At the LAK level, LiCu2VS4 (P-42m) shows a volume per atom of 22.0 Å3/atom.